Computed values

We ran LDA on ordered In₀.₅Ga₀.₂₅Al₀.₂₅As in R3m and found that its E_f is -0.29 eV atom⁻¹.
When SrSiSb in R3 (at p = 1.5 GPa) is calculated with r2SCAN, the electronic density of states near the Fermi level (within about 0.4 eV) is 0.410 states/eV per atom.
When Te in Pm3̄m (-2% isotropic strain within the (001) plane) is calculated with LDA, the calculated Eg is 0.00 eV. Experimentally, unstrained Te (P3121) has a band gap of 0.33 eV (0 K).
When MnZnS₂ in Cm is calculated with PBEsol, the hole effective mass mh* harmonically averaged over directions is 1.354 m_0 and the highest spin magnetic moment among all atomic sites is 3.991 Bohr magnetons.